DFT results

formula  system  theory  remark  result
amorphous In-Zn-O with In:Zn = 1:2  In atom (bonded to 4 O; to 6 O without the defect; 2.64 Å from the defect) at an O vacancy with two H 4.1 and 4.2 Å away (charge 0; as two H on metals; the missing O was bonded to 4 In; the metals nearest to the vacant site are In at 2.3 Å, In at 2.6 Å, In at 2.6 Å, In at 2.8 Å and Zn at 3.0 Å)  DFT-r2SCAN  not checked against measurements; a learned potential made the glass; with the core hole its sign may differ  initial-state In 1s binding-energy shift (relative to its element's mean in the defect-free film) 0.29 eV; initial-state In 1s binding-energy shift (relative to the same atom without the defect) 0.26 eV
water attack on the SiN_x model cluster SiF3-NHSiH3 in the aqueous phase with rupture of the Si–N bond  associative route in pure H₂O, 6 explicit waters in addition to the reactants  LC-ωPBE-D3(BJ)/SMD//B3LYP-D4  this method missed its lab check; the change with temperature is unreliable; rough, as its top isn't a saddle; ωB97M-V's Si-N barriers are far below those from measured etch rates  log10 of the Eyring rate per bond in s⁻¹ (80 °C, in pure water) 7.6; log10 of the Eyring rate per bond in s⁻¹ (160 °C, in pure water) 7.2
bare (0001)-oriented Ru  band of the rock of CH3 bonded to C (mixed with the skeletal bend at CH bonded to two C and O; the 4th highest in wavenumber of 4 such; one mode per cell) at the reacting site after the step AlMe2(OiPr) → AlMe(OiPr)* + Me*, cell area 1.0 nm²  r2SCAN+rVV10  not checked against measurements; the product may have lower forms  infrared intensity (per cell, field normal to the surface) 0.2 km/mol
α-cristobalite SiO2(101) slab with 4.9 single Si–OH groups per square nanometer of surface  reaction Ge-O-H* + InMe3 → Ge-O-InMe2* + CH4 (next cycle's ligand exchange; following O-H* + GeCl4 → O-GeCl3* + HCl and then O-GeCl3* + H2O → O-GeCl2(OH)* + HCl and then O-GeCl2(OH)* + H2O → O-GeCl(OH)2* + HCl and then O-GeCl(OH)2* + H2O → O-Ge(OH)3* + HCl; the grafted Ge is bonded to one O of the surface), 1.63 nm² supercell  transition-state theory on r2SCAN+rVV10  this method missed its lab check on barriers  log10 of the rate constant of crossing the barrier in s⁻¹ (from the adsorbed state, 300 °C) 7.8; log10 of the rate constant of crossing the barrier in s⁻¹ (from the adsorbed state, 400 °C) 8.5